Simulation summary

TiNiPdPt (I-4m2) by r2SCAN => net magnetization 0.045 T, P(EF) -37 %